Relaxed structures from a DFT study of interstitial O near the interface of amorphous HfO2 on amorphous InGa3Zn2O8

They can include metastable forms and reference structures, such as a clean host or a free molecule. Learned potentials proposed many of the starting structures, and made any amorphous part.

A periodic cell (Ga30Hf40In10O161Zn20, charge -1, net moment 1 μB), relaxed in HSE06:
261
Lattice="11 0 0 0 11 0 0 0 25.96" pbc="T T T"
O 7.797 1.189 0.059
O 3.245 3.726 0.178
O 6.188 8.611 0.19
Ga 1.722 9.43 0.513
O 1.758 1.755 0.64
O 4.475 0.108 0.705
In 9.53 2.287 0.761
O 4.55 6.031 0.839
Ga 1.508 3.945 0.905
O 0.225 8.334 0.862
O 3.353 8.569 0.89
Zn 3.793 2.016 0.99
O 9.933 6.098 1.044
Zn 6.29 0.98 1.315
O 7.887 10.391 1.251
O 1.729 5.695 1.465
O 7.157 5.635 1.589
Zn 6.905 7.61 1.747
In 9.9 9.864 1.852
O 5.781 2.732 2.041
Zn 5.425 4.641 1.953
O 1.23 10.366 2.031
Ga 0.376 6.764 2.114
Ga 4.431 9.715 2.101
O 10.221 0.992 2.323
Ga 1.292 1.266 2.38
O 8.81 3.492 2.405
O 8.645 8.193 2.38
Ga 8.857 5.359 2.46
In 3.308 6.719 2.462
O 1.032 3.262 2.629
O 3.162 1.689 2.761
O 5.171 7.991 2.846
O 5.768 10.933 3.007
O 1.567 7.782 3.126
Zn 7.221 2.96 3.323
O 4.15 4.912 3.525
O 10.534 5.776 3.508
O 3.419 9.883 3.676
Zn 3.011 3.275 3.763
Ga 1.506 9.563 3.774
O 10.287 9.654 4.011
Zn 4.133 0.664 4.062
Ga 0.379 4.258 4.053
O 8.103 5.997 4.152
O 1.188 0.678 4.268
In 8.964 7.937 4.414
Ga 6.812 10.545 4.43
In 10.114 0.849 4.49
Ga 5.326 7.878 4.7
O 7.003 8.804 4.845
O 8.074 0.841 4.897
O 3.435 7.067 4.897
O 10.381 3.017 5.019
O 6.599 3.49 5.039
O 1.945 4.459 5.029
Ga 3.6 5.295 5.343
O 3.622 2 5.391
Ga 7.176 5.154 5.456
O 5.782 6.348 5.653
O 1.552 9.299 5.655
O 5.829 0.235 5.888
In 1.856 1.151 6.166
Zn 5.065 2.94 6.215
Ga 2.754 8.116 6.231
O 9.678 7.847 6.377
O 4.587 8.66 6.454
O 10.758 0.314 6.602
Ga 7.444 1.093 6.686
Zn 10.894 9.318 6.652
Ga 10.465 3.394 6.8
O 4.179 4.575 6.949
Ga 4.796 10.363 7.124
O 7.901 5.184 7.19
O 10.513 5.121 7.347
O 0.997 2.571 7.414
Zn 5.69 7.152 7.395
O 3.065 10.947 7.428
O 6.327 2.29 7.548
O 9.057 2.335 7.51
Ga 9.106 6.589 7.585
O 2.092 7.373 7.759
O 8.28 10.76 7.756
Ga 9.861 0.683 8.191
O 7.407 7.625 8.222
Zn 0.933 5.88 8.293
In 7.687 3.609 8.632
O 5.808 10.417 8.621
O 0.447 9.745 8.652
Ga 7.459 9.401 8.84
Ga 4.231 4.657 8.862
O 4.585 6.637 8.932
Ga 2.215 10.285 8.938
Zn 1.806 2.649 9.069
Zn 5.493 1.511 9.186
O 3.8 2.849 9.189
O 10.198 6.899 9.187
Ga 2.882 7.355 9.495
O 6.052 4.611 9.627
O 2.393 5.432 9.633
O 3.483 9.146 9.63
O 1.98 0.746 9.986
O 9.897 0.992 10.012
Ga 10.735 8.672 10
O 7.197 2.052 10.051
O 8.957 9.314 10.1
In 6.338 6.642 10.218
O 8.875 4.161 10.393
O 6.443 8.827 10.476
O 1.346 7.806 10.613
Ga 9.569 5.86 10.651
Ga 4.889 9.876 10.701
O 4.87 0.696 10.806
O 1.122 3.123 10.782
Ga 8.308 0.949 11.007
Zn 0.481 0.443 11.114
In 3.34 1.965 11.234
O 8.17 6.855 11.162
Ga 1.844 4.766 11.447
Zn 7.218 3.498 11.506
O 3.55 3.994 11.71
O 10.973 5.317 11.682
Ga 7.976 8.809 11.668
O 0.084 9.591 11.84
O 5.084 6.67 11.881
In 10.26 3.155 12.03
O 7.722 10.683 12.193
O 4.561 9.375 12.411
O 8.336 2.123 12.476
Ga 4.727 5.053 12.544
Ga 1.129 8.023 12.492
O 10.953 1.288 12.782
O 2.114 6.3 12.831
O 2.779 0.914 12.917
O 6.242 4.129 12.962
Zn 5.717 8.048 13.207
O 1.268 3.71 13.323
O 7.621 8.233 13.349
O 10.596 7.396 13.402
Zn 10.373 10.423 13.448
Zn 3.449 10.201 13.626
O 9.7 4.206 13.8
Hf 0.251 5.514 13.874
O 2.103 8.606 14.041
Hf 7.4 0.798 14.082
Hf 1.519 1.911 14.095
O 4.315 5.235 14.387
Zn 8.917 7.43 14.534
O 5.71 2.028 14.688
Hf 3.175 6.912 14.715
O 8.928 10.691 14.713
Hf 5.78 4.019 15.037
O 4.914 7.926 14.967
O 0.555 10.854 15.033
O 6.12 10.608 15.239
O 8.434 2.131 15.322
O 1.661 5.661 15.374
O 2.979 2.408 15.465
O 3.299 10.553 15.516
O 7.362 5.054 15.582
O 10.082 5.94 15.606
O 0.314 2.274 15.705
Hf 9.169 4.061 15.818
Hf 9.926 0.864 16.097
Hf 4.579 0.984 16.084
O 7.946 7.895 16.142
Hf 1.549 9.465 16.137
Hf 6.153 8.854 16.431
O 2.685 7.681 16.59
O 10.982 8.112 16.686
O 5.414 3.972 17.017
Hf 1.812 3.027 17.119
O 10.959 4.144 17.074
Hf 0.681 6.215 17.093
O 5.486 7.173 17.548
O 10.102 10.385 17.463
O 5.917 1.195 17.564
O 8.456 4.272 17.701
Hf 9.119 8.499 17.731
O 3.485 1.897 17.835
Hf 6.867 5.607 17.807
O 9.505 1.832 17.863
O 4.918 9.694 17.898
O 7.474 9.7 17.881
O 2.115 10.115 17.854
O 2.162 4.847 18.02
Hf 3.667 8.072 18.428
O 1.046 1.816 18.491
O 8.238 6.854 18.666
Hf 5.253 2.833 18.77
Hf 10.078 3.642 18.918
O 10.75 5.785 18.922
O 1.638 7.533 18.981
Hf 10.001 0.39 19.242
Hf 6.367 10.945 19.2
Hf 2.654 0.522 19.264
O 6.157 4.713 19.443
O 10.109 8.487 19.535
O 3.809 6.437 19.641
O 6.897 2.092 19.722
O 4.604 0.944 19.916
Hf 1.726 5.635 19.946
O 3.223 9.43 20.045
O 0.73 10.807 20.139
O 8.297 10.804 20.109
O 8.855 4.541 20.221
O 9.893 2.056 20.402
O 4.193 3.48 20.401
O 0.705 3.911 20.358
Hf 9.437 6.533 20.465
Hf 0.947 8.795 20.498
O 6.066 9.761 20.897
O 2.377 1.648 21.008
Hf 7.471 3.396 21.161
Hf 4.652 5.375 21.197
O 0.383 6.859 21.276
O 7.991 7.699 21.307
Hf 0.56 2.192 21.509
O 2.612 5.669 21.758
Hf 8.014 9.659 21.824
Hf 4.307 9.076 21.852
Hf 4.15 2.05 21.981
O 6.528 4.967 22.014
O 5.21 7.218 22.01
O 10.071 9.47 22.005
O 2.245 8.504 22.112
O 6.176 2.166 22.372
O 9.1 5.703 22.404
O 4.147 10.999 22.47
O 8.604 2.959 22.776
O 0.564 0.698 22.947
O 4.134 3.992 22.857
Hf 7.236 6.674 22.946
Hf 1.617 6.862 23.139
O 0.424 3.248 23.198
O 7.122 8.7 23.501
O 8.426 10.967 23.462
Hf 9.821 4.381 23.826
Hf 10.515 10.213 23.829
O 3.134 1.772 23.958
O 4.211 8.997 24.016
Hf 7.238 2.087 24.146
O 0.472 8.367 24.145
O 0.177 5.872 24.242
O 3.131 6.375 24.418
O 5.974 0.383 24.512
O 5.816 6.119 24.52
Hf 3.94 10.963 24.504
Hf 1.098 1.77 24.701
Hf 4.335 4.584 24.7
O 8.449 6.283 24.685
O 5.968 3.435 25.006
O 1.953 10.543 25.046
Hf 7.395 9.99 25.121
O 8.562 3.54 25.202
O 9.255 9.133 25.228
O 10.474 0.741 25.326
Hf 10.112 7.27 25.325
Hf 4.611 7.551 25.378
O 0.111 3.464 25.716
Zn 7.268 5.002 25.706

A periodic cell (Ga30Hf40In10O161Zn20, charge -1, net moment 1 μB), relaxed in HSE06:
261
Lattice="11 0 0 0 11 0 0 0 25.96" pbc="T T T"
Zn 7.024 5.339 0.008
O 6.311 8.576 0.197
O 1.717 1.412 0.42
O 4.218 10.968 0.53
Zn 3.787 1.901 0.608
Ga 1.804 9.33 0.561
Ga 0.807 4.442 0.682
O 4.481 5.874 0.667
O 0.485 8.063 0.825
O 3.473 8.496 0.893
O 10.375 5.752 1.004
In 9.06 2.583 1.096
Zn 6.748 0.849 1.539
O 1.956 5.544 1.772
In 9.867 9.993 1.764
O 7.163 5.721 1.879
Zn 7.055 7.884 1.885
O 1.069 10.364 1.927
Ga 4.372 9.808 2.053
Ga 1.179 1.371 2.203
O 10.132 1.14 2.344
O 7.088 2.615 2.255
O 0.806 3.299 2.273
Ga 0.674 6.826 2.263
O 8.966 7.745 2.298
O 7.891 10.326 2.307
O 3.19 2.034 2.409
In 3.606 6.693 2.506
Ga 8.97 5.772 2.589
O 9.294 3.925 2.787
Zn 6.087 4.264 2.801
O 5.581 0.083 2.869
Zn 2.712 3.813 2.884
O 5.245 8.096 2.914
O 1.885 7.925 3.071
O 4.326 4.823 3.485
O 3.337 10.15 3.537
O 10.718 6.023 3.625
Ga 1.538 9.653 3.725
Zn 4.058 0.973 3.795
Ga 0.069 4.172 3.801
O 10.4 9.67 3.934
Zn 8.144 2.814 3.987
Ga 7.024 10.602 3.978
O 1.253 0.839 4.134
O 8.312 6.135 4.392
In 9.183 8.02 4.478
In 10.211 0.754 4.553
O 1.818 4.16 4.684
Ga 5.596 8.009 4.732
O 7.222 8.922 4.724
O 8.143 0.927 4.903
O 6.662 3.748 4.861
O 3.323 6.752 4.913
O 10.221 3.009 5.04
Ga 3.385 4.969 5.248
O 3.81 2.029 5.34
O 5.864 0.123 5.584
Ga 7.259 5.313 5.575
O 1.59 9.267 5.584
O 5.891 6.497 5.69
In 1.985 1.432 6.022
Zn 5.25 2.988 6.089
Ga 2.717 7.964 6.078
O 4.541 8.667 6.257
O 9.745 8.014 6.489
O 10.922 0.429 6.622
Ga 7.256 0.727 6.661
Ga 10.571 3.526 6.78
Zn 0.069 9.392 6.764
Ga 4.723 10.415 6.833
O 4.191 4.519 6.865
O 10.61 5.291 7.192
O 3.071 0.053 7.331
O 1.204 2.842 7.303
O 7.987 5.212 7.274
O 6.484 2.246 7.408
Zn 5.616 7.265 7.396
Ga 9.184 6.651 7.58
O 9.345 2.532 7.739
O 2.092 7.445 7.731
O 8.441 10.756 7.72
Ga 9.923 0.808 8.182
O 7.395 7.656 8.198
O 5.955 10.533 8.207
Zn 0.96 5.934 8.298
In 7.75 3.576 8.633
O 0.516 9.799 8.691
Ga 4.258 4.652 8.775
Ga 7.498 9.431 8.771
O 4.57 6.652 8.896
Ga 2.291 10.37 8.864
Zn 5.522 1.49 9.046
Zn 1.812 2.681 9.046
O 3.843 2.851 9.156
O 10.223 6.913 9.218
O 6.069 4.624 9.529
Ga 2.884 7.403 9.451
O 2.398 5.459 9.603
O 3.535 9.193 9.562
O 2.011 0.801 9.959
O 9.913 0.981 10.047
O 7.18 2.045 10.036
Ga 10.766 8.716 10.009
In 6.36 6.653 10.129
O 8.966 9.329 10.09
O 6.423 8.915 10.373
O 8.859 4.178 10.467
O 1.391 7.847 10.608
O 4.88 0.647 10.653
O 1.09 3.169 10.745
Ga 9.558 5.885 10.671
Ga 4.85 9.849 10.759
Ga 8.301 0.942 10.992
Zn 0.522 0.473 11.11
O 8.146 6.891 11.132
In 3.427 1.982 11.173
Ga 1.841 4.8 11.409
Zn 7.232 3.487 11.528
Ga 7.944 8.837 11.625
O 3.544 4.017 11.672
O 10.98 5.362 11.686
O 5.149 6.681 11.837
O 0.116 9.62 11.831
In 10.274 3.146 12.009
O 7.667 10.697 12.18
O 8.362 2.103 12.474
Ga 4.738 5.073 12.498
Ga 1.153 8.049 12.49
O 4.55 9.364 12.455
O 0.048 1.311 12.815
O 2.116 6.339 12.824
O 2.893 0.988 12.91
O 6.184 4.062 12.958
Zn 5.729 8.018 13.227
O 1.307 3.768 13.313
O 7.622 8.262 13.318
O 10.605 7.441 13.407
Zn 10.409 10.441 13.445
Zn 3.461 10.237 13.67
O 9.718 4.194 13.785
Hf 0.234 5.543 13.857
Hf 7.413 0.796 14.083
Hf 1.63 2.005 14.073
O 2.12 8.632 14.054
O 4.281 5.26 14.334
Zn 8.929 7.528 14.533
O 5.739 2.004 14.717
Hf 3.159 6.924 14.712
O 8.928 10.689 14.7
Hf 5.663 3.992 15.047
O 4.905 7.933 14.976
O 0.49 10.73 15.07
O 8.493 2.13 15.31
O 6.125 10.609 15.293
O 1.627 5.686 15.359
O 3.079 2.507 15.488
O 3.274 10.62 15.543
O 7.254 5.04 15.552
O 10.032 5.96 15.585
O 0.471 2.141 15.732
Hf 9.071 4.115 15.769
Hf 9.952 0.843 16.092
Hf 4.608 0.992 16.14
O 7.923 7.923 16.141
Hf 1.546 9.432 16.158
Hf 6.122 8.852 16.469
O 2.674 7.662 16.601
O 10.96 8.099 16.719
O 5.374 3.899 17.035
O 10.902 4.09 17.013
Hf 0.631 6.185 17.08
Hf 1.807 2.984 17.151
O 10.032 10.373 17.495
O 5.425 7.158 17.559
O 5.928 1.185 17.653
O 8.384 4.26 17.676
Hf 6.772 5.588 17.825
Hf 9.085 8.473 17.763
O 9.488 1.819 17.869
O 3.462 1.863 17.883
O 4.891 9.685 17.948
O 2.132 10.067 17.882
O 2.109 4.831 18.011
O 7.429 9.65 17.957
O 1.003 1.76 18.521
Hf 3.608 8.065 18.459
O 8.169 6.814 18.673
Hf 5.236 2.812 18.85
Hf 9.988 3.628 18.872
O 10.669 5.748 18.879
O 1.578 7.503 18.999
Hf 10.023 0.409 19.245
Hf 2.624 0.48 19.309
Hf 6.354 10.909 19.272
O 5.999 4.745 19.424
O 10.043 8.407 19.569
O 3.749 6.442 19.711
O 6.86 2.075 19.869
Hf 1.695 5.63 19.94
O 4.574 0.913 19.977
O 3.206 9.386 20.093
O 0.73 10.754 20.116
O 8.329 10.78 20.14
O 8.76 4.472 20.228
O 0.643 3.905 20.283
Hf 9.386 6.431 20.443
O 9.801 2.063 20.466
O 4.135 3.435 20.469
Hf 0.866 8.762 20.572
O 2.295 1.651 21.038
O 6.115 9.713 20.972
Hf 4.624 5.309 21.241
O 0.308 6.753 21.278
O 8.025 7.619 21.341
Hf 7.544 3.256 21.361
Hf 0.489 2.297 21.517
O 2.539 5.57 21.78
Hf 4.319 9.007 21.841
Hf 8.166 9.561 21.792
O 10.273 9.455 21.936
Hf 4.073 2.01 22.028
O 6.52 4.866 22.003
O 5.255 7.145 22.025
O 2.182 8.403 22.168
O 4.066 10.929 22.436
O 6.072 2.158 22.525
O 8.997 5.566 22.471
O 0.509 0.833 23.022
O 4.137 4.013 22.977
Hf 7.198 6.585 22.963
O 8.448 2.837 23.116
O 0.231 3.406 23.146
Hf 1.498 6.733 23.135
O 7.219 8.621 23.506
O 8.677 10.683 23.486
Hf 10.704 10.166 23.842
O 3.031 1.687 23.929
Hf 9.554 4.38 24.04
O 0.17 8.178 24.036
O 4.316 8.916 23.966
Hf 6.812 2.165 24.445
O 0.124 5.751 24.413
O 3.067 6.465 24.406
O 5.932 0.261 24.485
O 5.805 5.989 24.511
Hf 3.771 10.814 24.459
Hf 1.05 2.077 24.646
O 8.442 6.28 24.808
Hf 3.962 4.584 24.857
O 1.844 10.098 24.858
Hf 7.426 9.956 25.004
O 7.968 3.698 25.429
Hf 4.671 7.511 25.377
O 10.688 0.641 25.465
O 5.171 2.968 25.488
O 2.19 3.856 25.458
Hf 10.122 7.245 25.478
O 10.572 3.306 25.689
O 9.31 9.259 25.693
O 7.855 1.004 25.893

A periodic cell (Ga30Hf40In10O161Zn20, charge -2), relaxed in HSE06:
261
Lattice="11 0 0 0 11 0 0 0 25.96" pbc="T T T"
Zn 7.017 5.372 0.022
O 6.31 8.588 0.17
O 2.004 1.477 0.461
O 4.549 0.066 0.586
Ga 1.796 9.357 0.585
Zn 3.908 1.981 0.66
Ga 0.832 4.406 0.706
O 4.431 5.908 0.675
O 0.493 8.086 0.795
O 3.499 8.587 0.888
O 10.452 5.728 0.964
In 8.963 2.641 1.097
In 9.897 10.435 1.34
Zn 6.532 0.84 1.433
O 1.973 5.537 1.836
O 7.126 5.583 1.894
Zn 7.224 8.272 1.874
O 1.04 10.462 1.908
Ga 4.41 9.825 2.08
Ga 1.485 1.404 2.242
Ga 0.655 6.83 2.233
O 7.937 10.216 2.193
O 7.032 2.558 2.252
O 0.861 3.257 2.298
O 8.987 7.614 2.268
O 9.966 1.244 2.382
O 3.37 2.104 2.515
In 3.617 6.728 2.54
Ga 8.875 5.75 2.618
O 9.303 3.94 2.788
Zn 6.047 4.22 2.807
Zn 2.739 3.873 2.911
O 5.258 8.15 2.926
O 5.655 0.036 2.976
O 1.873 7.967 3.02
O 4.344 4.862 3.538
O 3.279 10.239 3.459
O 10.74 6.031 3.631
Ga 1.489 9.664 3.712
Ga 0.086 4.177 3.8
Zn 4.167 0.956 3.89
Ga 7.169 10.593 3.922
Zn 8.144 2.807 3.952
O 10.483 9.693 4.025
O 1.287 0.91 4.125
O 8.348 6.125 4.442
In 9.319 7.984 4.409
In 10.249 0.775 4.487
O 1.83 4.144 4.721
Ga 5.699 8.054 4.72
O 7.34 8.915 4.66
O 8.176 0.933 4.874
O 6.676 3.725 4.885
O 3.255 6.762 4.916
O 10.228 3.019 5.035
Ga 3.377 4.996 5.275
O 3.854 1.956 5.45
O 5.932 0.064 5.644
Ga 7.251 5.309 5.576
O 1.662 9.331 5.594
O 5.89 6.513 5.663
In 1.992 1.399 6.049
Zn 5.256 3.01 6.121
Ga 2.752 8.003 6.09
O 4.585 8.678 6.246
O 9.784 7.993 6.467
O 10.929 0.443 6.611
Ga 7.317 0.776 6.617
Zn 0.07 9.413 6.692
Ga 10.582 3.51 6.773
O 4.206 4.543 6.882
Ga 4.759 10.419 6.88
O 10.604 5.271 7.211
O 1.21 2.831 7.314
O 7.968 5.219 7.288
O 3.09 0.034 7.369
O 6.497 2.239 7.422
Zn 5.615 7.255 7.384
Ga 9.186 6.651 7.558
O 9.34 2.516 7.723
O 2.114 7.454 7.736
O 8.421 10.771 7.726
Ga 9.932 0.793 8.177
O 7.392 7.664 8.188
Zn 0.968 5.949 8.275
O 5.901 10.488 8.329
In 7.76 3.572 8.632
O 0.502 9.801 8.674
Ga 4.262 4.649 8.794
Ga 7.482 9.434 8.777
O 4.579 6.65 8.899
Ga 2.28 10.351 8.875
Zn 5.536 1.467 9.061
Zn 1.814 2.67 9.054
O 3.846 2.846 9.166
O 10.219 6.914 9.207
Ga 2.888 7.396 9.463
O 6.072 4.614 9.552
O 2.4 5.46 9.607
O 3.518 9.183 9.6
O 2.011 0.789 9.97
O 9.917 0.979 10.045
O 7.189 2.041 10.038
Ga 10.755 8.711 9.988
In 6.364 6.651 10.131
O 8.959 9.33 10.086
O 6.426 8.888 10.401
O 8.864 4.17 10.465
O 1.373 7.839 10.606
O 4.898 0.66 10.698
Ga 9.565 5.878 10.656
Ga 4.864 9.855 10.749
O 1.089 3.164 10.75
Ga 8.307 0.935 10.993
Zn 0.519 0.463 11.114
O 8.155 6.88 11.131
In 3.423 1.977 11.181
Ga 1.837 4.797 11.41
Zn 7.221 3.481 11.521
Ga 7.95 8.825 11.628
O 3.538 4.012 11.679
O 10.976 5.354 11.687
O 5.144 6.671 11.837
O 0.1 9.612 11.831
In 10.266 3.141 12.009
O 7.681 10.688 12.184
O 8.352 2.099 12.476
Ga 4.736 5.066 12.502
Ga 1.137 8.041 12.486
O 4.555 9.369 12.451
O 0.031 1.304 12.814
O 2.107 6.329 12.824
O 2.872 0.976 12.909
O 6.181 4.054 12.961
Zn 5.722 8.017 13.219
O 1.295 3.757 13.32
O 7.618 8.247 13.317
O 10.596 7.43 13.411
Zn 10.389 10.434 13.443
Zn 3.452 10.226 13.661
O 9.709 4.186 13.788
Hf 0.223 5.533 13.861
O 2.111 8.622 14.046
Hf 7.401 0.788 14.083
Hf 1.614 1.992 14.075
O 4.271 5.251 14.336
Zn 8.919 7.511 14.535
O 5.725 1.995 14.717
Hf 3.146 6.916 14.712
O 8.913 10.68 14.705
O 4.893 7.92 14.967
Hf 5.652 3.981 15.052
O 0.472 10.72 15.068
O 8.479 2.119 15.313
O 6.11 10.598 15.285
O 1.616 5.678 15.364
O 3.066 2.497 15.482
O 3.256 10.61 15.533
O 7.244 5.026 15.559
O 10.02 5.95 15.587
O 0.455 2.13 15.733
Hf 9.065 4.101 15.78
Hf 9.937 0.831 16.097
Hf 4.59 0.979 16.138
O 7.907 7.912 16.133
Hf 1.534 9.424 16.156
Hf 6.102 8.836 16.465
O 2.663 7.658 16.601
O 10.946 8.09 16.716
O 5.352 3.89 17.035
O 10.893 4.083 17.012
Hf 1.795 2.978 17.149
Hf 0.622 6.18 17.09
O 10.009 10.365 17.498
O 5.909 1.18 17.644
O 5.416 7.146 17.56
O 8.38 4.244 17.679
Hf 6.764 5.57 17.827
Hf 9.065 8.463 17.756
O 3.442 1.849 17.876
O 9.476 1.813 17.872
O 7.403 9.632 17.948
O 4.865 9.68 17.925
O 2.1 10.079 17.872
O 2.094 4.818 18.018
O 0.982 1.774 18.523
Hf 3.591 8.053 18.47
O 8.162 6.795 18.659
Hf 5.21 2.804 18.857
Hf 9.999 3.611 18.886
O 10.664 5.725 18.886
O 1.56 7.492 18.998
Hf 10.003 0.406 19.252
Hf 2.605 0.474 19.315
Hf 6.327 10.903 19.26
O 5.997 4.722 19.426
O 10.019 8.38 19.555
O 3.732 6.425 19.704
O 6.841 2.064 19.859
O 4.553 0.908 19.966
Hf 1.677 5.617 19.954
O 3.196 9.389 20.081
O 0.709 10.742 20.111
O 8.3 10.769 20.11
O 8.751 4.457 20.217
O 0.625 3.894 20.328
Hf 9.372 6.41 20.448
O 9.8 2.047 20.483
O 4.098 3.439 20.463
Hf 0.828 8.756 20.581
O 6.081 9.698 20.944
O 2.27 1.639 21.039
Hf 7.517 3.258 21.348
Hf 4.598 5.31 21.255
O 0.289 6.75 21.281
O 7.984 7.571 21.317
Hf 0.474 2.271 21.575
Hf 8.131 9.524 21.745
O 2.521 5.586 21.787
Hf 4.293 9.011 21.861
O 10.219 9.416 21.903
Hf 4.032 2.021 22.049
O 6.498 4.866 22.001
O 5.217 7.142 22.029
O 2.171 8.415 22.154
O 4.044 10.936 22.448
O 6.043 2.195 22.499
O 8.983 5.532 22.471
O 0.489 0.772 23.04
O 4.109 4.029 22.973
Hf 7.188 6.561 22.975
O 8.434 2.829 23.094
Hf 1.486 6.759 23.144
O 0.226 3.328 23.221
O 8.595 10.687 23.404
O 7.184 8.598 23.457
O 3.006 1.692 23.906
Hf 10.587 10.178 23.858
Hf 9.578 4.352 24.042
O 4.347 8.951 23.979
O 0.18 8.214 24.056
O 5.938 0.297 24.369
Hf 6.823 2.179 24.406
O 0.094 5.763 24.352
O 3.059 6.499 24.4
O 5.793 6.002 24.523
Hf 3.808 10.867 24.486
Hf 0.986 1.909 24.773
O 8.435 6.279 24.806
Hf 3.925 4.604 24.857
Hf 7.354 9.954 24.928
O 1.956 10.145 24.913
O 7.976 3.705 25.407
Hf 4.66 7.529 25.393
O 10.629 0.479 25.471
O 5.193 3.009 25.463
O 2.17 3.899 25.451
Hf 10.124 7.238 25.48
O 9.223 9.213 25.598
O 10.576 3.237 25.734
O 7.795 0.983 25.888
